DFT results

r2SCAN predicts that ordered Cs₀.₅Na₀.₅Pd₂P₂ [P4/mmm] has a formation energy from the elements of -0.51 eV/atom.